Computed values

Task: estimate the LDA (charged gate) result for H|Ge2Si1|H at −0.98% strain with 6×10¹² electrons per cm².
Answer: electric-field-induced band gap shift 26 meV, Vg 1.33 V and SiO₂-equivalent thickness of the total gate capacitance 1.80 nm

Task: estimate the r2SCAN result for Al-doped 4H-SiC (10^19.35 cm⁻³) grown at 1600 °C with an anion share of 1 (remark: in holes, at the solubility limit).
Answer: common logarithm of the doping limit per cubic centimetre 19.51

Q: What does r2SCAN hyperfine tensors give for the NV⁻ defect with one side germanium atom in cubic SiC strained by (−2, −2, 0)% and containing 2.4% carbon-13 and 2% silicon-29?
A: The nuclear memories per centre is 0.555.

Task: estimate the r2SCAN result for a cubic BN crystal with 10^19.78 beryllium atoms per cubic centimeter, grown at 1700 °C and anion share 1 in a hydrogen ambient of 10^−1 bar and subsequently heat-treated at 700 °C (remark: hydrogen from H2 or its compound with the anion, whichever gives it the lower chemical potential).
Answer: log₁₀ of the hole density in cm⁻³ 19.54, acceptor level measured from the valence-band edge 0.174 eV, log₁₀(solubility/cm⁻³) 19.79 and thermodynamic supersaturation -0.00684 eV

Task: estimate the HSE06+D3 result for Cd2SnS4 (space group I-42m).
Answer: theoretical band gap Eg 2.70 eV

Q: What does r2SCAN give for a (001)-oriented surface of LaPdGe (space group P4/nmm)?
A: The work function Φ is 2.12 eV.

Q: What does r2SCAN+rVV10 give for Hf2Se (space group C2/m)?
A: The volume per atom is 21.6 A^3/atom.

Q: What does r2SCAN+rVV10, against HSE06's band edges give for interstitial H in ordered Mg0.5Hg0.5O (space group R-3m)?
A: The Hi donor level below the CBM is 0.44 eV and the distance of the deepest charge transition level from the closer band edge is 0.44 eV.

Q: What does r2SCAN give for Ti2Nb3Ge3 (space group P6_3/mcm) (no spin)?
A: The volume per atom is 16.3 A^3/atom.

Q: What does PBE give for Pd/Ag(111) at −1.3% strain?
A: The center of the d band is -1.69 eV, the lowest energy of exchange with the subsurface layer is -0.37 eV, the energy of adsorbed OH above the scaling-relation value is 0.13 eV and the η_ORR is 0.951 V.

Q: What does r2SCAN give for interstitial H in LaRe4Al8 (space group I4/mmm)?
A: The binding energy of a single interstitial H atom is 0.34 eV, the volume change on inserting one H atom is 1.0 Å^3 and the ΔM_tot of the cell on adding one H atom is 0.00 μ_B.

Task: estimate the an optimally tuned hybrid (PBE-based, with a spin-orbit correction) result for anti-CdCl2-type Cs2O.
Answer: theoretical direct–fundamental bandgap difference (optimally tuned hybrid functional) 0.62 eV